First-principles data

Task: estimate the r2SCAN result for the iron zinc gallium carbide Fe₄ZnGaC₂ in P6̄m2.
Answer: electrons per atom (filled shells, Ga 4p) 2.3, band centre from the Fermi level (filled shells, Ga 4p) -4.48 eV, electrons per atom (filled shells, C 2p) 3.4 and band centre from the Fermi level (filled shells, C 2p) -5.94 eV

Task: estimate the r2SCAN result for Rb6Si10O23 in Amm2.
Answer: electrons per atom (filled shells, Rb 4p) 6.0, band centre from the valence band top (filled shells, Rb 4p) -8.73 eV, electrons per atom (filled shells, Si 3p) 0.9, band centre from the valence band top (filled shells, Si 3p) -4.94 eV, electrons per atom (filled shells, O 2p) 5.2 and band centre from the valence band top (filled shells, O 2p) -2.94 eV